Relaxed structures from a DFT study of SiH2I2 adsorbed on Si-terminated tetragonal MoSi2(112) precovered with 4.0 PF3 per nm²

They can include metastable forms and reference structures, such as a clean host or a free molecule. Learned potentials proposed many of the starting structures, and made any amorphous part.

A slab (F15H2I2Mo24P5Si61), relaxed in rev-vdW-DF2 with the first 48 atoms held:
109
Lattice="12.8556 0 0 -3.222 9.6417 0 0 0 30" pbc="T T F"
Si 3.178 3.18 6
Si 9.606 3.18 6
Si -0.039 6.394 6
Si 6.389 6.394 6
Si 3.172 9.608 6
Si 9.6 9.608 6
Si 5.609 2.397 6.673
Si 12.036 2.397 6.673
Si 2.392 5.611 6.673
Si 8.82 5.611 6.673
Si -0.825 8.825 6.673
Si 5.603 8.825 6.673
Mo 1.581 1.583 7.321
Mo 8.009 1.583 7.321
Mo 4.793 4.797 7.321
Mo 11.22 4.797 7.321
Mo 1.576 8.011 7.321
Mo 8.004 8.011 7.321
Si 3.982 0.769 7.968
Si 10.41 0.769 7.968
Si 0.765 3.983 7.968
Si 7.193 3.983 7.968
Si 3.977 7.197 7.968
Si 10.404 7.197 7.968
Si 3.196 3.199 8.641
Si 9.624 3.199 8.641
Si -0.02 6.413 8.641
Si 6.407 6.413 8.641
Si 3.191 9.627 8.641
Si 9.619 9.627 8.641
Mo 5.597 2.385 9.289
Mo 12.024 2.385 9.289
Mo 2.38 5.599 9.289
Mo 8.808 5.599 9.289
Mo -0.836 8.813 9.289
Mo 5.591 8.813 9.289
Si 1.57 1.571 9.937
Si 7.997 1.571 9.937
Si 4.781 4.785 9.937
Si 11.209 4.785 9.937
Si 1.564 7.999 9.937
Si 7.992 7.999 9.937
Si 4 0.787 10.609
Si 10.428 0.787 10.609
Si 0.784 4.001 10.609
Si 7.212 4.001 10.609
Si 3.995 7.215 10.609
Si 10.423 7.215 10.609
Mo 6.401 0.007 11.34
Mo 3.202 3.175 11.293
Mo 6.403 6.361 11.287
Mo 9.616 9.578 11.266
Mo 9.6 3.215 11.354
Mo -0.047 6.45 11.373
Si 5.542 2.448 11.843
Si 2.386 5.611 11.842
Si 8.745 5.66 11.785
Si -0.89 8.92 11.777
Si 12.068 2.345 11.944
Si 5.613 8.78 11.914
Si 8.181 1.499 12.506
Si -1.481 4.722 12.542
Si 1.793 8.024 12.646
Si 4.83 4.768 12.703
Si 8.022 7.974 12.696
Si 1.547 1.556 12.768
Mo 10.496 0.73 13.118
Mo 0.846 3.974 13.13
Mo 4.062 7.168 13.177
Mo 3.949 0.819 13.283
Mo 7.203 3.944 13.322
Mo 10.417 7.231 13.325
Si 9.574 9.603 13.845
Si 6.299 1.38 13.899
Si 3.141 3.135 13.852
Si 6.42 6.363 13.859
Si -0.216 8.274 13.938
Si 9.408 5.038 13.95
Si 9.597 2.782 14.108
Si -0.048 6.026 14.089
Si 2.754 5.4 14.35
Si 6.022 8.659 14.472
Si -0.415 2.223 14.602
Si 3.546 8.868 14.902
P 3.727 0.905 15.62
P 6.901 3.97 15.654
P 10.164 7.288 15.662
F 2.311 1.193 16.272
F 5.534 4.415 16.326
F 8.764 7.601 16.328
F 4.53 1.935 16.525
F 7.822 4.935 16.526
F 10.497 5.997 16.543
F 0.853 9.276 16.53
F 7.155 2.688 16.562
F -1.832 8.276 16.56
H 10.132 2.764 16.654
P 2.337 5.231 16.687
P 4.741 8.822 16.834
F 1.179 6.128 17.248
F 8.754 0.449 17.33
F 1.97 3.854 17.33
H -0.759 4.029 17.446
F 5.619 7.612 17.356
F 3.488 5.69 17.639
Si 11.066 3.021 17.793
F 3.726 8.792 18.063
I 12.186 0.93 18.414
I 9.726 3.899 19.655

A slab (F15H2I2Mo24P5Si61), relaxed in rev-vdW-DF2 with the first 48 atoms held:
109
Lattice="12.8556 0 0 -3.222 9.6417 0 0 0 30" pbc="T T F"
Si 3.178 3.18 6
Si 9.606 3.18 6
Si -0.039 6.394 6
Si 6.389 6.394 6
Si 3.172 9.608 6
Si 9.6 9.608 6
Si 5.609 2.397 6.673
Si 12.036 2.397 6.673
Si 2.392 5.611 6.673
Si 8.82 5.611 6.673
Si -0.825 8.825 6.673
Si 5.603 8.825 6.673
Mo 1.581 1.583 7.321
Mo 8.009 1.583 7.321
Mo 4.793 4.797 7.321
Mo 11.22 4.797 7.321
Mo 1.576 8.011 7.321
Mo 8.004 8.011 7.321
Si 3.982 0.769 7.968
Si 10.41 0.769 7.968
Si 0.765 3.983 7.968
Si 7.193 3.983 7.968
Si 3.977 7.197 7.968
Si 10.404 7.197 7.968
Si 3.196 3.199 8.641
Si 9.624 3.199 8.641
Si -0.02 6.413 8.641
Si 6.407 6.413 8.641
Si 3.191 9.627 8.641
Si 9.619 9.627 8.641
Mo 5.597 2.385 9.289
Mo 12.024 2.385 9.289
Mo 2.38 5.599 9.289
Mo 8.808 5.599 9.289
Mo -0.836 8.813 9.289
Mo 5.591 8.813 9.289
Si 1.57 1.571 9.937
Si 7.997 1.571 9.937
Si 4.781 4.785 9.937
Si 11.209 4.785 9.937
Si 1.564 7.999 9.937
Si 7.992 7.999 9.937
Si 4 0.787 10.609
Si 10.428 0.787 10.609
Si 0.784 4.001 10.609
Si 7.212 4.001 10.609
Si 3.995 7.215 10.609
Si 10.423 7.215 10.609
Mo 3.177 3.195 11.267
Mo -0.048 6.403 11.295
Mo 6.413 6.37 11.316
Mo 3.203 9.62 11.283
Mo 9.622 9.583 11.302
Mo 9.602 3.217 11.368
Si 5.519 2.452 11.803
Si 2.406 5.601 11.844
Si 8.767 5.667 11.806
Si 12.057 2.377 11.872
Si -0.828 8.83 11.881
Si 5.585 8.782 11.855
Si 8.164 1.479 12.516
Si -1.476 4.765 12.609
Si 1.612 7.992 12.584
Si 1.623 1.553 12.688
Si 4.794 4.752 12.713
Si 8.035 7.991 12.713
Mo 4.01 0.759 13.1
Mo 10.473 0.75 13.168
Mo 0.835 3.998 13.177
Mo 4.012 7.196 13.185
Mo 7.205 3.996 13.34
Mo -2.369 7.285 13.369
Si 6.261 1.602 13.872
Si 3.218 3.002 13.905
Si 0.089 6.309 13.873
Si 6.362 6.35 13.877
Si 9.609 9.616 13.854
Si 9.59 2.86 14.046
Si 9.41 5.132 14.026
Si 2.819 5.314 14.329
Si -0.464 2.249 14.386
Si 5.874 8.638 14.377
Si -0.241 8.645 14.491
Si 2.754 9.009 14.483
P 6.828 3.839 15.649
P 10.174 7.373 15.701
F 5.369 3.98 16.275
F 8.714 7.183 16.305
P 1.234 8.538 16.378
F 7.228 2.536 16.492
F -1.966 6.285 16.615
F -2.349 8.624 16.634
F 7.517 4.855 16.668
P 5.698 8.327 16.732
H 9.966 3.819 16.834
P 2.442 4.723 16.957
F 4.637 0.311 17.09
F 2.506 3.152 17.121
F 2.389 7.636 17.134
F 5.208 6.965 17.335
F 4.668 9.321 17.378
F 0.971 4.975 17.465
F 0.169 7.994 17.476
I 12.256 1.71 17.56
F 6.911 8.62 17.681
Si 10.291 3.119 18.103
F 3.237 5.115 18.26
H 9.216 2.196 18.548
I 10.78 4.723 19.87

A slab (F15H2I2Mo24P5Si61), relaxed in rev-vdW-DF2 with the first 48 atoms held:
109
Lattice="12.8556 0 0 -3.222 9.6417 0 0 0 30" pbc="T T F"
Si 3.178 3.18 6
Si 9.606 3.18 6
Si -0.039 6.394 6
Si 6.389 6.394 6
Si 3.172 9.608 6
Si 9.6 9.608 6
Si 5.609 2.397 6.673
Si 12.036 2.397 6.673
Si 2.392 5.611 6.673
Si 8.82 5.611 6.673
Si -0.825 8.825 6.673
Si 5.603 8.825 6.673
Mo 1.581 1.583 7.321
Mo 8.009 1.583 7.321
Mo 4.793 4.797 7.321
Mo 11.22 4.797 7.321
Mo 1.576 8.011 7.321
Mo 8.004 8.011 7.321
Si 3.982 0.769 7.968
Si 10.41 0.769 7.968
Si 0.765 3.983 7.968
Si 7.193 3.983 7.968
Si 3.977 7.197 7.968
Si 10.404 7.197 7.968
Si 3.196 3.199 8.641
Si 9.624 3.199 8.641
Si -0.02 6.413 8.641
Si 6.407 6.413 8.641
Si 3.191 9.627 8.641
Si 9.619 9.627 8.641
Mo 5.597 2.385 9.289
Mo 12.024 2.385 9.289
Mo 2.38 5.599 9.289
Mo 8.808 5.599 9.289
Mo -0.836 8.813 9.289
Mo 5.591 8.813 9.289
Si 1.57 1.571 9.937
Si 7.997 1.571 9.937
Si 4.781 4.785 9.937
Si 11.209 4.785 9.937
Si 1.564 7.999 9.937
Si 7.992 7.999 9.937
Si 4 0.787 10.609
Si 10.428 0.787 10.609
Si 0.784 4.001 10.609
Si 7.212 4.001 10.609
Si 3.995 7.215 10.609
Si 10.423 7.215 10.609
Mo 9.62 3.147 11.286
Mo -0.023 6.365 11.267
Mo 6.395 6.434 11.338
Mo 3.195 9.602 11.295
Mo 12.817 0 11.358
Mo 3.171 3.234 11.373
Si 5.603 2.397 11.844
Si 11.962 2.447 11.784
Si 2.327 5.704 11.778
Si 5.537 8.876 11.839
Si 8.83 5.565 11.913
Si -0.796 8.773 11.934
Si 1.733 1.51 12.542
Si 8.176 7.923 12.507
Si 5.007 4.809 12.643
Si 8.048 1.553 12.702
Si 11.235 4.76 12.701
Si 1.546 7.985 12.758
Mo 4.06 0.76 13.133
Mo -2.365 7.157 13.123
Mo 7.278 3.955 13.174
Mo 10.422 0.733 13.326
Mo 0.78 4.02 13.325
Mo 3.944 7.249 13.286
Si -0.06 6.386 13.842
Si 9.635 3.148 13.86
Si 3.001 5.067 13.943
Si 6.294 7.825 13.898
Si 3.133 9.566 13.855
Si -0.232 1.833 13.955
Si 3.168 2.818 14.086
Si 9.594 9.218 14.102
Si 5.977 2.189 14.358
Si 9.232 5.439 14.482
Si -0.432 8.65 14.568
Si 6.735 5.659 14.878
P 3.724 7.351 15.621
P 10.142 0.75 15.659
P 0.53 4.085 15.66
F 8.785 1.199 16.344
F -0.874 4.374 16.33
F 2.312 7.666 16.277
F 11.077 1.702 16.537
F 0.894 2.804 16.538
F 4.053 6.083 16.542
F 4.54 8.377 16.521
F 1.367 5.098 16.556
F 7.181 9.104 16.562
P 5.464 2.038 16.671
P 7.935 5.54 16.808
H 0.755 0.152 16.998
F 4.801 0.743 17.238
F 4.482 3.136 17.204
F 8.778 4.295 17.314
F 8.736 6.782 17.365
F 6.632 2.231 17.691
F 6.904 5.487 18.031
I -0.668 7.447 18.281
Si -2.221 9.344 18.398
H 9.388 8.909 19.075
I 1.952 1.562 19.685

A slab (F15H2I2Mo24P5Si61), relaxed in rev-vdW-DF2 with the first 48 atoms held:
109
Lattice="12.8556 0 0 -3.222 9.6417 0 0 0 30" pbc="T T F"
Si 3.178 3.18 6
Si 9.606 3.18 6
Si -0.039 6.394 6
Si 6.389 6.394 6
Si 3.172 9.608 6
Si 9.6 9.608 6
Si 5.609 2.397 6.673
Si 12.036 2.397 6.673
Si 2.392 5.611 6.673
Si 8.82 5.611 6.673
Si -0.825 8.825 6.673
Si 5.603 8.825 6.673
Mo 1.581 1.583 7.321
Mo 8.009 1.583 7.321
Mo 4.793 4.797 7.321
Mo 11.22 4.797 7.321
Mo 1.576 8.011 7.321
Mo 8.004 8.011 7.321
Si 3.982 0.769 7.968
Si 10.41 0.769 7.968
Si 0.765 3.983 7.968
Si 7.193 3.983 7.968
Si 3.977 7.197 7.968
Si 10.404 7.197 7.968
Si 3.196 3.199 8.641
Si 9.624 3.199 8.641
Si -0.02 6.413 8.641
Si 6.407 6.413 8.641
Si 3.191 9.627 8.641
Si 9.619 9.627 8.641
Mo 5.597 2.385 9.289
Mo 12.024 2.385 9.289
Mo 2.38 5.599 9.289
Mo 8.808 5.599 9.289
Mo -0.836 8.813 9.289
Mo 5.591 8.813 9.289
Si 1.57 1.571 9.937
Si 7.997 1.571 9.937
Si 4.781 4.785 9.937
Si 11.209 4.785 9.937
Si 1.564 7.999 9.937
Si 7.992 7.999 9.937
Si 4 0.787 10.609
Si 10.428 0.787 10.609
Si 0.784 4.001 10.609
Si 7.212 4.001 10.609
Si 3.995 7.215 10.609
Si 10.423 7.215 10.609
Mo 3.162 3.192 11.312
Mo 9.622 3.178 11.296
Mo -0.009 6.374 11.321
Mo 6.391 6.404 11.274
Mo 3.195 9.613 11.293
Mo 9.6 9.632 11.343
Si 5.61 2.392 11.838
Si 11.963 2.427 11.799
Si 8.812 5.615 11.831
Si -0.819 8.805 11.841
Si 2.382 5.63 11.861
Si 5.612 8.819 11.923
Si 1.701 1.542 12.6
Si 4.867 4.775 12.625
Si 8.033 1.555 12.662
Si 11.244 4.771 12.698
Si 1.624 7.999 12.664
Si 7.96 7.969 12.709
Mo 4.025 7.232 13.137
Mo 4.034 0.775 13.166
Mo 7.227 3.999 13.158
Mo 10.445 7.194 13.163
Mo 10.437 0.814 13.268
Mo 0.844 4.066 13.367
Si 3.283 3.049 13.902
Si 9.582 3.123 13.883
Si 6.454 6.326 13.879
Si -0.081 6.381 13.879
Si 3.179 9.515 13.906
Si -0.283 1.957 14.047
Si 9.583 9.331 13.983
Si 5.985 2.179 14.339
Si 3.014 5.378 14.297
Si 9.119 5.422 14.343
Si -0.519 8.663 14.373
Si 5.699 8.543 14.525
P 10.191 0.543 15.7
P 0.64 4.096 15.713
F 11.166 1.679 16.415
F -0.778 4.242 16.399
F 8.947 1.058 16.573
F 1.161 2.866 16.584
F 1.347 5.206 16.629
P 5.346 2.086 16.697
P 8.637 5.209 16.692
P -0.746 8.161 16.655
F 7.625 9.067 16.656
F 7.242 4.617 17.104
F 4.682 3.43 17.169
F -1.485 6.869 17.17
F 4.293 1.075 17.295
F 8.57 6.569 17.465
F 0.583 8.024 17.477
F -1.486 9.238 17.526
I 4.216 7.121 17.589
F 9.558 4.387 17.657
F 6.463 1.944 17.795
H 6.609 8.683 19.151
Si 5.51 7.781 19.576
H 4.59 8.434 20.543
I 6.503 5.82 20.677

A slab (F15H2I2Mo24P5Si61), relaxed in rev-vdW-DF2 with the first 48 atoms held:
109
Lattice="12.8556 0 0 -3.222 9.6417 0 0 0 30" pbc="T T F"
Si 3.178 3.18 6
Si 9.606 3.18 6
Si -0.039 6.394 6
Si 6.389 6.394 6
Si 3.172 9.608 6
Si 9.6 9.608 6
Si 5.609 2.397 6.673
Si 12.036 2.397 6.673
Si 2.392 5.611 6.673
Si 8.82 5.611 6.673
Si -0.825 8.825 6.673
Si 5.603 8.825 6.673
Mo 1.581 1.583 7.321
Mo 8.009 1.583 7.321
Mo 4.793 4.797 7.321
Mo 11.22 4.797 7.321
Mo 1.576 8.011 7.321
Mo 8.004 8.011 7.321
Si 3.982 0.769 7.968
Si 10.41 0.769 7.968
Si 0.765 3.983 7.968
Si 7.193 3.983 7.968
Si 3.977 7.197 7.968
Si 10.404 7.197 7.968
Si 3.196 3.199 8.641
Si 9.624 3.199 8.641
Si -0.02 6.413 8.641
Si 6.407 6.413 8.641
Si 3.191 9.627 8.641
Si 9.619 9.627 8.641
Mo 5.597 2.385 9.289
Mo 12.024 2.385 9.289
Mo 2.38 5.599 9.289
Mo 8.808 5.599 9.289
Mo -0.836 8.813 9.289
Mo 5.591 8.813 9.289
Si 1.57 1.571 9.937
Si 7.997 1.571 9.937
Si 4.781 4.785 9.937
Si 11.209 4.785 9.937
Si 1.564 7.999 9.937
Si 7.992 7.999 9.937
Si 4 0.787 10.609
Si 10.428 0.787 10.609
Si 0.784 4.001 10.609
Si 7.212 4.001 10.609
Si 3.995 7.215 10.609
Si 10.423 7.215 10.609
Mo 6.4 0.024 11.343
Mo 3.191 3.161 11.27
Mo 9.616 3.228 11.329
Mo 6.392 6.374 11.274
Mo 9.621 9.569 11.279
Mo -0.038 6.441 11.362
Si 5.539 2.464 11.818
Si 8.73 5.659 11.846
Si -0.89 8.882 11.779
Si 12.05 2.354 11.903
Si 2.397 5.615 11.856
Si 5.601 8.813 11.918
Si -1.464 4.72 12.501
Si 8.25 1.581 12.593
Si 1.776 8.027 12.637
Si 1.582 1.547 12.707
Si 4.802 4.768 12.727
Si 8.01 7.97 12.742
Mo 10.519 0.744 13.143
Mo 0.858 3.96 13.115
Mo 4.054 7.197 13.164
Mo 3.944 0.8 13.302
Mo 7.145 3.976 13.278
Mo 10.407 7.145 13.335
Si 3.174 3.144 13.832
Si 6.409 6.382 13.846
Si 6.293 1.484 13.869
Si 9.485 4.617 13.893
Si 9.619 9.57 13.852
Si -0.252 8.26 13.952
Si -0.044 6.017 14.071
Si 2.768 5.415 14.341
Si -0.442 2.232 14.435
Si 5.967 8.668 14.478
Si 9.92 2.463 14.835
Si 3.403 8.963 14.786
P 3.673 0.902 15.64
P 6.841 4.047 15.605
P 10.062 7.184 15.667
F 5.439 4.44 16.245
F 2.247 1.236 16.252
F 8.676 7.579 16.319
F 7.101 2.764 16.526
F 7.701 5.027 16.517
F 4.484 1.918 16.553
F 10.35 5.902 16.568
F -1.908 8.168 16.555
F 0.731 9.272 16.57
P 4.653 8.838 16.74
P 11.095 2.517 16.795
F -0.753 3.65 17.249
F 5.196 7.44 17.264
F 8.9 0.237 17.372
F 11.741 1.201 17.383
I 2.001 5.682 17.368
F 3.603 9.036 17.936
F 10.087 2.774 17.999
H 4.542 4.058 18.615
Si 3.202 4.402 19.142
I 1.985 2.372 19.728
H 3.253 5.312 20.315

A slab (F15H2I2Mo24P5Si61), relaxed in rev-vdW-DF2 with the first 48 atoms held:
109
Lattice="12.8556 0 0 -3.222 9.6417 0 0 0 30" pbc="T T F"
Si 3.178 3.18 6
Si 9.606 3.18 6
Si -0.039 6.394 6
Si 6.389 6.394 6
Si 3.172 9.608 6
Si 9.6 9.608 6
Si 5.609 2.397 6.673
Si 12.036 2.397 6.673
Si 2.392 5.611 6.673
Si 8.82 5.611 6.673
Si -0.825 8.825 6.673
Si 5.603 8.825 6.673
Mo 1.581 1.583 7.321
Mo 8.009 1.583 7.321
Mo 4.793 4.797 7.321
Mo 11.22 4.797 7.321
Mo 1.576 8.011 7.321
Mo 8.004 8.011 7.321
Si 3.982 0.769 7.968
Si 10.41 0.769 7.968
Si 0.765 3.983 7.968
Si 7.193 3.983 7.968
Si 3.977 7.197 7.968
Si 10.404 7.197 7.968
Si 3.196 3.199 8.641
Si 9.624 3.199 8.641
Si -0.02 6.413 8.641
Si 6.407 6.413 8.641
Si 3.191 9.627 8.641
Si 9.619 9.627 8.641
Mo 5.597 2.385 9.289
Mo 12.024 2.385 9.289
Mo 2.38 5.599 9.289
Mo 8.808 5.599 9.289
Mo -0.836 8.813 9.289
Mo 5.591 8.813 9.289
Si 1.57 1.571 9.937
Si 7.997 1.571 9.937
Si 4.781 4.785 9.937
Si 11.209 4.785 9.937
Si 1.564 7.999 9.937
Si 7.992 7.999 9.937
Si 4 0.787 10.609
Si 10.428 0.787 10.609
Si 0.784 4.001 10.609
Si 7.212 4.001 10.609
Si 3.995 7.215 10.609
Si 10.423 7.215 10.609
Mo 3.18 3.19 11.274
Mo 9.635 3.16 11.322
Mo -0.017 6.399 11.293
Mo 6.389 6.419 11.343
Mo 3.188 9.606 11.295
Mo 9.584 9.62 11.311
Si 5.602 2.402 11.83
Si 8.825 5.592 11.843
Si -0.824 8.821 11.837
Si 5.529 8.855 11.799
Si 12.027 2.415 11.862
Si 2.4 5.605 11.921
Si 1.654 1.561 12.628
Si 8.124 7.97 12.6
Si 8.031 1.557 12.701
Si -1.586 4.785 12.664
Si 4.75 4.757 12.707
Si 1.6 7.984 12.664
Mo 0.815 4.017 13.139
Mo 4.014 0.786 13.158
Mo 7.234 3.981 13.163
Mo -2.398 7.204 13.167
Mo 4.004 7.242 13.267
Mo 10.488 0.853 13.368
Si 3.244 3.116 13.877
Si 9.562 3.168 13.879
Si -0.032 6.302 13.906
Si -3.152 9.478 13.901
Si 3.153 9.556 13.883
Si 6.372 6.118 13.983
Si 6.14 8.385 14.045
Si -0.2 2.165 14.303
Si 5.894 2.219 14.343
Si -0.451 8.609 14.336
Si 9.132 5.447 14.375
Si 2.482 5.343 14.517
P 10.267 0.889 15.714
P 3.761 6.976 15.7
F 8.843 1.027 16.391
F 4.741 8.101 16.419
F 10.961 2.005 16.632
F 4.404 5.848 16.647
F 2.512 7.505 16.553
F 7.567 9.305 16.59
P 5.377 2.02 16.702
P 8.862 4.955 16.658
P -1.082 8.52 16.7
F 3.947 1.511 17.116
F 1.448 0.214 17.158
F 8.135 3.651 17.156
F -2.102 7.496 17.335
F 5.397 3.359 17.513
F 10.166 4.843 17.523
F 8.08 6.025 17.5
F 6.251 1.114 17.636
I 0.867 4.098 17.587
F 0.052 8.429 17.787
Si 1.03 5.17 19.799
H -0.107 6.119 19.92
I 3.118 6.417 20.093
H 0.966 4.11 20.839

A slab (F15H2I2Mo24P5Si61), relaxed in rev-vdW-DF2 with the first 48 atoms held:
109
Lattice="12.8556 0 0 -3.222 9.6417 0 0 0 30" pbc="T T F"
Si 3.178 3.18 6
Si 9.606 3.18 6
Si -0.039 6.394 6
Si 6.389 6.394 6
Si 3.172 9.608 6
Si 9.6 9.608 6
Si 5.609 2.397 6.672
Si 12.036 2.397 6.672
Si 2.392 5.611 6.672
Si 8.82 5.611 6.672
Si -0.825 8.824 6.672
Si 5.603 8.824 6.672
Mo 1.581 1.583 7.32
Mo 8.009 1.583 7.32
Mo 4.793 4.797 7.32
Mo 11.22 4.797 7.32
Mo 1.576 8.01 7.32
Mo 8.004 8.01 7.32
Si 3.982 0.769 7.968
Si 10.41 0.769 7.968
Si 0.765 3.983 7.968
Si 7.193 3.983 7.968
Si 3.977 7.197 7.968
Si 10.404 7.197 7.968
Si 3.196 3.199 8.641
Si 9.624 3.199 8.641
Si -0.02 6.413 8.641
Si 6.407 6.413 8.641
Si 3.191 9.627 8.641
Si 9.619 9.627 8.641
Mo 5.597 2.385 9.289
Mo 12.024 2.385 9.289
Mo 2.38 5.599 9.289
Mo 8.808 5.599 9.289
Mo -0.836 8.813 9.289
Mo 5.591 8.813 9.289
Si 1.57 1.571 9.937
Si 7.997 1.571 9.937
Si 4.781 4.785 9.937
Si 11.209 4.785 9.937
Si 1.564 7.999 9.937
Si 7.992 7.999 9.937
Si 4 0.787 10.609
Si 10.428 0.787 10.609
Si 0.784 4.001 10.609
Si 7.212 4.001 10.609
Si 3.995 7.215 10.609
Si 10.423 7.215 10.609
Mo 3.161 3.192 11.308
Mo 9.621 3.183 11.296
Mo -0.011 6.372 11.311
Mo 6.394 6.405 11.273
Mo 3.192 9.612 11.269
Mo 9.6 9.634 11.342
Si 11.96 2.428 11.8
Si 8.812 5.618 11.825
Si -0.81 8.807 11.828
Si 5.617 2.386 11.866
Si 2.382 5.632 11.862
Si 5.607 8.823 11.926
Si 1.702 1.544 12.6
Si 4.867 4.774 12.633
Si 8.009 1.55 12.714
Si 11.245 4.775 12.7
Si 1.62 8.001 12.69
Si 7.96 7.973 12.713
Mo 4.02 7.231 13.128
Mo 4.039 0.776 13.163
Mo 7.227 4.011 13.168
Mo -2.399 7.202 13.162
Mo 10.437 0.807 13.275
Mo 0.84 4.068 13.367
Si 3.277 3.048 13.903
Si 9.591 3.131 13.882
Si -0.06 6.395 13.863
Si 6.45 6.354 13.878
Si 3.213 9.552 13.869
Si -0.283 1.962 14.046
Si 9.584 9.338 13.982
Si 3.019 5.379 14.303
Si 9.107 5.443 14.33
Si -0.548 8.676 14.347
Si 5.935 2.234 14.375
Si 5.616 8.59 14.545
P 10.216 0.54 15.711
P 0.608 4.142 15.711
F 11.242 1.64 16.414
F -0.816 4.361 16.384
F 9.008 1.082 16.606
F 1.055 2.897 16.598
F 1.356 5.229 16.616
P -0.116 8.41 16.644
F 7.622 9.025 16.632
P 8.754 5.424 16.713
F 1.428 8.4 16.926
F 4.569 3.726 17.278
F 7.318 5.658 17.291
P 5.274 2.302 17.431
F 9.515 6.592 17.429
F 2.707 0.037 17.481
F 9.232 4.217 17.587
F -0.582 7.285 17.639
F 6.719 2.815 17.862
H 11.461 2.896 18.791
F 4.742 1.974 18.899
I 12.665 0.05 19.781
Si -0.657 2.45 19.998
I 1.401 3.772 20.185
H 11.409 2.647 21.24

A slab (F15Mo24P5Si60), relaxed in rev-vdW-DF2 with the first 48 atoms held:
104
Lattice="12.8556 0 0 -3.222 9.6417 0 0 0 30" pbc="T T F"
Si 3.178 3.18 6
Si 9.606 3.18 6
Si -0.039 6.394 6
Si 6.389 6.394 6
Si 3.172 9.608 6
Si 9.6 9.608 6
Si 5.609 2.397 6.673
Si 12.036 2.397 6.673
Si 2.392 5.611 6.673
Si 8.82 5.611 6.673
Si -0.825 8.825 6.673
Si 5.603 8.825 6.673
Mo 1.581 1.583 7.321
Mo 8.009 1.583 7.321
Mo 4.793 4.797 7.321
Mo 11.22 4.797 7.321
Mo 1.576 8.011 7.321
Mo 8.004 8.011 7.321
Si 3.982 0.769 7.968
Si 10.41 0.769 7.968
Si 0.765 3.983 7.968
Si 7.193 3.983 7.968
Si 3.977 7.197 7.968
Si 10.404 7.197 7.968
Si 3.196 3.199 8.641
Si 9.624 3.199 8.641
Si -0.02 6.413 8.641
Si 6.407 6.413 8.641
Si 3.191 9.627 8.641
Si 9.619 9.627 8.641
Mo 5.597 2.385 9.289
Mo 12.024 2.385 9.289
Mo 2.38 5.599 9.289
Mo 8.808 5.599 9.289
Mo -0.836 8.813 9.289
Mo 5.591 8.813 9.289
Si 1.57 1.571 9.937
Si 7.997 1.571 9.937
Si 4.781 4.785 9.937
Si 11.209 4.785 9.937
Si 1.564 7.999 9.937
Si 7.992 7.999 9.937
Si 4 0.787 10.609
Si 10.428 0.787 10.609
Si 0.784 4.001 10.609
Si 7.212 4.001 10.609
Si 3.995 7.215 10.609
Si 10.423 7.215 10.609
Mo 6.391 0.016 11.323
Mo 3.19 3.155 11.258
Mo 9.617 3.23 11.331
Mo 6.393 6.379 11.264
Mo 9.621 9.572 11.28
Mo -0.037 6.435 11.356
Si 5.536 2.476 11.798
Si 8.731 5.67 11.846
Si -0.891 8.875 11.782
Si 12.049 2.353 11.905
Si 2.415 5.595 11.887
Si 5.598 8.811 11.909
Si -1.46 4.721 12.507
Si 8.257 1.584 12.597
Si 1.758 7.998 12.598
Si 1.596 1.543 12.716
Si 4.788 4.778 12.745
Si 7.997 7.968 12.772
Mo 0.866 3.957 13.125
Mo 10.513 0.746 13.153
Mo 4.049 7.209 13.161
Mo 3.967 0.785 13.327
Mo 7.146 3.999 13.267
Mo 10.406 7.146 13.329
Si 3.202 3.163 13.812
Si 6.41 6.397 13.836
Si 9.621 9.569 13.847
Si 6.29 1.616 13.86
Si 9.486 4.609 13.892
Si -0.261 8.258 13.961
Si -0.039 6.02 14.075
Si -0.444 2.227 14.426
Si 2.735 5.439 14.406
Si 5.895 8.689 14.476
Si 3.19 9.057 14.61
Si 9.956 2.467 14.866
P 6.858 4.068 15.605
P 3.66 0.901 15.673
P 10.039 7.198 15.661
F 5.453 4.414 16.248
F 2.252 1.322 16.268
F 8.643 7.581 16.293
F 7.16 2.779 16.502
F 7.703 5.058 16.512
F -1.953 8.201 16.543
F 4.534 1.867 16.568
F 10.339 5.925 16.568
P 4.52 8.971 16.637
F 0.628 9.256 16.593
P 11.107 2.54 16.831
F -0.728 3.671 17.246
F 4.706 7.491 17.168
F 8.924 0.103 17.397
F 11.77 1.231 17.399
F 3.445 9.421 17.739
F 10.112 2.8 18.035
